| Compound | System | Method | Remark | ¹⁷O C_Q [MHz] |
|---|---|---|---|---|
| amorphous phase of InGaZnO4 (3 K/ps quench) | O atom (bonded to 1 Ga and 2 Zn; 3.42 Å from the defect) at interstitial H (charge +1; as a hydroxyl; nearest metals Zn at 2.3 Å, Ga at 2.4 Å, In at 2.5 Å, In at 2.8 Å and Zn at 3.0 Å) | HSE06 on r2SCAN geometries | such values missed their lab check; a learned potential made the glass; includes a lasting rearrangement of the glass | 3.49 |